First-principles data

formula & space group & method & net magnetic moment μ [μB/atom] \\
\hline
ZrTiO2 & P31m & r2SCAN & 0.00 \\